Simulation summary

Within r²SCAN, trigonal ordered Ba1.5Ca0.5GeO4 in P-3m1 is found to have a B_0 of 84 GPa.
monoclinic Ag3RhF6 in C2/m was studied in r²SCAN, where its B_0 equals 64 GPa.
Within r²SCAN, TbCoGa in Pnma is found to have a B_0 of 82 GPa.
monoclinic calcium triphosphide in C2/m was studied in r²SCAN, where its B_0 equals 56 GPa.
monoclinic CuGaTeSe in Cc was studied in r²SCAN+rVV10, where its B_0 equals 65 GPa.
Within r²SCAN, orthorhombic NbRuRhPd in Pmmm is found to have a B_0 of 261 GPa.
Within r²SCAN, CsPrP4O12 in P21 is found to have a B_0 of 49 GPa.
Within r²SCAN+rVV10, triclinic C14H18F2N6O6 in P-1 is found to have a B_0 of 19 GPa.